hexagonal HfTiPd4Al2 (P-6m2) | rev-vdW-DF2 | density of states within about 0.2 eV of the Fermi level: 0.655 states/eV per atom
rhombohedral CaSc2MoO6 (R3), point defect Ca_Sc^× (site 1 of 2), supercell size: 40 atoms, reference: pure elements | r2SCAN meta-GGA | formation energy: 0.8 eV